{"compound": "decomposition of chemisorbed or physisorbed IrCl(CO)₂ to surface-bound Ir(CO)₂ and Cl on Al/Ir-terminated IrAl(110)", "method": "harmonic transition-state theory on rev-vdW-DF2", "remark": "this method missed its lab check on barriers", "base-10 logarithm of the forward reaction rate constant in s⁻¹ at 200 °C": 8.7, "base-10 logarithm of the forward reaction rate constant in s⁻¹ at 300 °C": 9.3, "base-10 logarithm of the forward reaction rate constant in s⁻¹ at 400 °C": 9.7, "log10 of the reverse reaction rate per site in s⁻¹ at unit coverages and 300 °C": 5.2}
{"compound": "dissociative attachment of a free electron to ZrCl₄ (gas phase, products ZrCl₃⁻ and Cl)", "method": "B2GP-PLYP-D3(BJ)//ωB97X-D3(BJ)", "remark": "not checked against measurements; a ground state's spin is unsure; spin-contaminated", "0 K thermochemical limit for the reaction [eV]": 3.63}
{"compound": "amorphous InGaZnO4", "system": "O atom (bonded to 1 In, 1 Ga and 1 Zn; 3.55 Å from the defect) at interstitial H (charge -1; as a hydroxyl; nearest metals Zn at 2.2 Å, Ga at 2.4 Å, Ga at 2.6 Å, In at 2.7 Å and Ga at 3.1 Å)", "method": "r²SCAN", "remark": "such values missed their lab check; a learned potential made the glass; the structure isn't a minimum in HSE06; metals trap two of the electrons, and in HSE06 such forms are almost never as stable as charge +1; includes a lasting rearrangement of the glass", "oxygen-17 quadrupolar coupling C_Q [MHz]": 5.93, "asymmetry parameter η of the electric field gradient tensor": 0.68}
{"compound": "the reaction Al(CH3)* → Al* + CH3* on Rh(211)", "method": "rev-vdW-DF2", "remark": "this method missed its lab check", "activation barrier relative to the adsorbed reactant [eV]": 0.35}
{"compound": "amorphous In-Ga-Zn-O (In:Ga:Zn = 3:1:2)", "system": "Zn atom (bonded to 4 O at 1.93 to 2.07 Å), quenched sample no. 3, free of defects", "method": "r²SCAN with semicore states", "remark": "such values missed their lab check; a learned potential made the glass", "⁶⁷Zn C_Q [MHz]": -22.4}
{"compound": "the reaction EtCpH* → (EtCp)* + H* on Ni/Si-terminated NiSi(111)", "system": "EtCpH: 1-ethylcyclopentadiene", "method": "harmonic transition-state theory on RPBE//rev-vdW-DF2", "base-10 logarithm of the forward reaction rate constant in s⁻¹ at 200 °C": 8.2, "base-10 logarithm of the forward reaction rate constant in s⁻¹ at 300 °C": 9.1, "base-10 logarithm of the forward reaction rate constant in s⁻¹ at 400 °C": 9.8, "log10 of the reverse reaction rate per site in s⁻¹ at unit coverages and 300 °C": 3.8, "log10 of the probability of reaction per surface impingement from the gas at 300 °C": -5.8}
{"compound": "a free-standing (100) film of 6 cation layers cut from rutile (P42/mnm) TiO2", "system": "at +2% biaxial strain, bare", "method": "LDA on r²SCAN+rVV10 geometries", "remark": "not checked against measurements; these methods wrongly put other TiO2 phases below rutile", "energy relative to the bulk rutile (P42/mnm) phase without strain [meV per cation]": 347.0, "energy of the equally strained crystal that it was cut from relative to the bulk rutile (P42/mnm) phase without strain [meV per cation]": 51.0}
{"compound": "slab model of the monoclinic ZrO₂ (-111) surface (P21/c, free-standing, 5 cation layers)", "system": "both in-plane lattice parameters strained by -3%, bare faces", "method": "r²SCAN+rVV10", "remark": "not checked against measurements; the k-mesh can miss a band edge", "average ionization potential of the two surfaces [eV]": 7.15, "E_vac − E_CBM averaged over both faces [eV]": 3.04, "computed band gap (counting any surface states) [eV]": 4.11}
{"compound": "zinc-blende BP", "space_group": "F-43m", "system": "Mo on B's site, charge -1, no free-carrier scattering, 1e20 defects/cm³", "method": "HSE06 (partly with r²SCAN force constants) + T-matrix and Boltzmann transport", "remark": "the same calculation in r2SCAN missed its lab check on dopants that give free carriers; from a small supercell, whose images affect the defect strongly", "κph at T = 200 K [W/mK]": 214, "κph at T = 400 K [W/mK]": 115, "κph at T = 600 K [W/mK]": 85.4}
{"compound": "clean (0001) facet of Ru", "system": "reaction Ru(EtCp)2 → C14H17Ru* + H* (by C-H scission; Ru(EtCp)2 = bis(ethylcyclopentadienyl)ruthenium) at a full inhibitor layer of (dimethylamino)trimethylsilane (bound by SiMe3(NMe2) → SiC5H14N* + ½ H2; 1.9 per nm²), supercell area of 1.57 nm²", "method": "r²SCAN+rVV10", "remark": "not checked against measurements; the inhibitors move aside, over an unknown barrier", "final-state energy with products adsorbed, relative to reactants at infinite separation [eV]": -0.47}
{"compound": "gas-phase dissociation WCp2⁻ → WCp + Cp⁻", "method": "ωB97M-V//ωB97X-D3(BJ)", "remark": "not checked against measurements; a ground state's spin is unsure; a structure keeps a stray imaginary mode", "fragmentation energy at 0 K [eV]": 4.62}
{"compound": "amorphous In-Ga oxide (In:Ga = 3:1)", "system": "O atom (bonded to 4 In; 3.07 Å from the defect) at an O vacancy holding one H (charge +1; as H on metal; the missing O was bonded to 3 In; nearest metals In at 2.0 Å, In at 2.1 Å, In at 2.2 Å, In at 3.7 Å and In at 3.7 Å)", "method": "LAK on r²SCAN geometries", "remark": "such values missed their lab check; a learned potential made the glass", "oxygen-17 quadrupolar coupling C_Q [MHz]": -2.35}
{"compound": "silylated SiO₂ (α-cristobalite, (101) face) with 2.4 –OSi(CH₃)₃ and 2.4 residual OH per nm²", "system": "C atom (in a molecule with no bond to the surface; bonded to 3 H and C; one of 2 alike) of intact adsorbed iPrOH, surface coverage 0.61 nm⁻²", "method": "HSE06 ΔSCF on r²SCAN+rVV10 geometries", "remark": "its lab check passed, but had no case like this; one of several forms of this termination", "C 1s core-electron binding energy (CEBE) from the adsorbate-free substrate's vacuum level on a scale anchored to one measured line [eV]": 289.71}
{"compound": "a-Si₃N₄ surface bearing 4.3 NH₂ groups and 4.3 NH groups per nm²", "system": "reaction Mo(CO)6 → MoC6O6(NH2)* (in which the surface's Si-N bond parts, with what it took from the surface in brackets), supercell area of 1.16 nm²", "method": "HSE06-D3(BJ)//r²SCAN+rVV10", "remark": "r2SCAN+rVV10 missed its lab check on barriers; its edge-sharing tetrahedra may be unusually reactive; one patch of a glass that a learned potential made; the slab has a lower form", "activation barrier from the adsorbed state [eV]": 1.55, "ΔE‡ relative to the separated reactants [eV]": 0.88}
{"compound": "the gas-phase dissociative electron attachment e⁻ + C2F3Br → C2F3 + Br⁻", "system": "parent molecule: bromotrifluoroethylene", "method": "ωB97M-V//ωB97X-D3(BJ)", "remark": "not checked against measurements", "0 K thermochemical limit for the reaction [eV]": 0.25}
{"compound": "gallium nitride", "system": "Feᵢ, charge +2, spin 2, about Cs symmetry, nucleus: N with 1 Fe at 1.93 Å and 4 Ga at 1.99 to 2.20 Å, 1.93 Å from the atom with the most spin", "method": "r²SCAN on HSE06 geometries", "remark": "in a test radical the isotropic part was over 25% off the all-electron value", "a_iso(¹⁴N) [MHz]": 6.58, "dipolar hyperfine coupling T of ¹⁴N (A∥ = A_iso + 2T) [MHz]": 0.16}
{"compound": "gaseous GeH3Ph", "system": "name: phenylgermane", "method": "ωB97M-V//ωB97X-D3(BJ)", "remark": "not checked against measurements", "vertical IE [eV]": 9.15, "adiabatic ionization energy [eV]": 8.90}
{"compound": "gas-phase reaction SiCl(NH2)3 → SiCl(NH2)2 + NH2", "method": "PBE0-D3(BJ)", "remark": "not checked against measurements", "bond dissociation enthalpy, ΔH_298 [kJ mol⁻¹]": 447.3, "reaction entropy at 298 K and 1 bar [J/(mol K)]": 175}
{"compound": "reaction TaI5(g) + 7/3 [AlCl3]2(g) + 7 H2(g) → Al3Ta(s) + 5/3 AlI3(g) + 14 HCl(g)", "method": "RPBE//rev-vdW-DF2", "remark": "this method missed its lab check, putting depositions too far uphill", "electronic reaction energy ΔEr [eV]": 13.07, "ΔrG at 200 °C, pi = 1 bar for every gas [eV]": 9.13, "ΔrG at 300 °C, pi = 1 bar for every gas [eV]": 8.33, "ΔrG at 400 °C, pi = 1 bar for every gas [eV]": 7.55}
{"compound": "clean (110) facet of W", "system": "reaction Mo(C6H6)2 → C12H11Mo* + H* (by C-H scission) at a full inhibitor layer of (dimethylamino)trimethylsilane (bound by SiMe3(NMe2) → SiC5H14N* + ½ H2; 2.0 per nm²), 1.48 nm² surface unit cell, gas-phase pressure of 10 Pa", "method": "transition-state theory on r²SCAN+rVV10", "remark": "not checked against measurements; a structure isn't fully relaxed; the inhibitors move aside, over an unknown barrier; with estimated vibrations", "log10 of the reactive sticking coefficient at 250 °C": -12.4}
{"compound": "3-atom Cu cluster on the bare m-HfO₂(-111) surface", "system": "minimum-energy surface-parallel geometry", "method": "r²SCAN+rVV10", "d_min(Cu-Cu) in the cluster [angstrom]": 2.29, "minimum distance to surface O atoms [angstrom]": 1.90, "Bader charge transfer from the cluster to the support (positive when the cluster loses electrons) [e]": 0.16, "cluster-projected net spin moment, Hirshfeld scheme [μB]": 0.6, "adhesion energy relative to the free cluster frozen in its supported geometry (positive = bound) [eV]": 3.56}
{"compound": "gas-phase dissociative ionization e⁻ + Mo(iPrCp)2H2 → Mo(iPrCp)2H⁺ (rearranged) + H + 2 e⁻", "method": "B2GP-PLYP-D3(BJ)//ωB97X-D3(BJ)", "remark": "not checked against measurements; a ground state's spin is unsure", "0 K thermochemical limit for the reaction [eV]": 8.51}
{"compound": "isolated neutral Sr–Tl diatomic system", "system": "most stable electronic state found within the spin-unrestricted approach", "method": "scalar-relativistic r²SCAN", "remark": "spin-contaminated, so the true ground state's may differ", "Nα − Nβ at R = 3 Å": 1}
{"compound": "cobalt disilicide", "space_group": "No. 225", "system": "jump of one matrix silicon atom into an adjacent vacant silicon site, d = 2.66 Å, Δ(x, y, z) = (0, 0, 0.5) in fractional coordinates", "method": "PBEsol + a wind-force scattering model", "remark": "the same calculation in r2SCAN missed its lab check; may depend on the cell's size; its sign is often wrong in transition metals", "wind effective charge–resistivity product K for current along the hop direction (negative if the atom is pushed with the electrons) [micro-ohm cm]": 297}
{"compound": "reaction CO* → C* + O* on Al/Ni-terminated NiAl(110) precovered with 8.5 CO per nm²", "system": "A = 0.94 nm²", "method": "harmonic transition-state theory on RPBE//rev-vdW-DF2", "remark": "the surface itself rearranges; the barrier may be too high, as the path starts above the reactants' lowest state; the saddle has no imaginary mode on a rigid slab; the saddle is mainly another motion than the bond's breaking", "log10 of the reverse reaction rate per site in s⁻¹ at unit coverages and 300 °C": -3.8}
{"compound": "Nd-substituted GaN in the layered hexagonal phase, kept flat, with Nd at 16.7% cation-site occupancy", "system": "cell and ions relaxed to zero stress, single Ga₄₀Nd₈N₄₈ SQS cell", "method": "HSE06 on r²SCAN+rVV10 geometries", "remark": "this method missed its lab check; 4f levels left out", "computed band gap (counting any defect levels) [eV]": 2.26}
{"compound": "amorphous In-Ga-Zn-O (In:Ga:Zn = 1:3:2)", "system": "Ga atom (neighbours O at 1.83, 1.83 and 1.88 Å; H at 1.56 Å; nearest metal Zn at 2.88 Å; 1.56 Å from the defect) at an O vacancy holding one H (charge 0; as H on metal; the missing O was bonded to 2 Ga and 1 Zn; nearest metals Ga at 1.7 Å, Zn at 1.9 Å, Ga at 1.9 Å, Ga at 2.9 Å and Zn at 3.5 Å)", "method": "r²SCAN", "remark": "not checked against measurements; a learned potential made the glass; this method's Ga and In couplings were 30 to 70% too small in two measured radicals; the isotropic part lacks core polarization; this form is never the stable one in HSE06", "⁶⁹Ga isotropic hyperfine coupling constant [MHz]": 497, "smallest-magnitude principal value of the ⁶⁹Ga hyperfine tensor [MHz]": 477, "intermediate-magnitude principal component of the gallium-69 hyperfine interaction [MHz]": 479, "largest-magnitude principal value of the ⁶⁹Ga hyperfine tensor [MHz]": 536}
{"compound": "CO elimination from gaseous Cr(CO)₃⁺ yielding Cr(CO)₂⁺", "method": "ωB97M-V//ωB97X-D3(BJ)", "remark": "not checked against measurements", "fragmentation energy at 0 K [eV]": 0.73}
{"compound": "Ga-site-doped GaN (P63mc, [Zn]/([Zn]+[Ga]) = 2.78%, N_Zn = 1.2×10²¹ cm⁻³)", "system": "periodic neutral impurities, r2SCAN lattice of the undoped host, spin-orbit coupling neglected", "method": "TASK on r²SCAN geometries", "remark": "not checked against measurements", "doping-induced shift of the lowest sublevel of the split valence band edge [eV]": -0.314, "lowest-sublevel spectral weight of the split valence band edge Ev [%]": 18, "shift of the second-lowest VBM sublevel (doped − undoped) [eV]": 0.159, "spectral weight of the second-lowest sublevel of the split valence band edge [%]": 81}
{"compound": "interstitial C near the interface of SiO2 on the polar faces of 4H-SiC", "system": "0.6 Å into the amorphous SiO2 from interface 2, the C face, (000-1), of 4H-SiC against SiO2, bonded to 1 C + 2 O at charge +2, bonded to 1 C + 1 H + 1 O + 1 Si at charge -2", "method": "TASK", "remark": "one site in one model; includes a wider rearrangement of the stack; the defect moves or rebonds away from this site; the same calculation in HSE06 missed its lab check", "effective correlation energy U (negative for negative-U behavior), charge state -1 [eV]": 0.05}
{"compound": "isolated neutral S–Co diatomic system", "system": "lowest-lying state found, measured from the free-atom dissociation limit", "method": "scalar-relativistic MP2", "remark": "not checked against measurements", "interatomic potential energy U(r) at r = 0.2 Å [eV]": 8242.8, "interatomic potential energy U(r) at r = 0.25 Å [eV]": 5187.6, "interatomic potential energy U(r) at r = 0.3 Å [eV]": 3389.3, "interatomic potential energy U(r) at r = 0.4 Å [eV]": 1591.3, "interatomic potential energy U(r) at r = 0.45 Å [eV]": 1135.7, "interatomic potential energy U(r) at r = 0.5 Å [eV]": 835.9}
{"compound": "MoCl₂(H₂O)₄⁺ (aq)", "system": "octahedral, S = 3/2", "method": "ωB97M-V/SMD//B3LYP-D4 with no outer waters", "intrinsic atomic orbital partial charge on molybdenum [e]": 1.34, "average IAO charge per Cl ligand [e]": -0.58, "mean q_IAO per H₂O ligand [e]": 0.21, "charge of the most positive hydrogen atom in the intrinsic atomic orbital basis [e]": 0.447, "spin population on Mo": 2.82}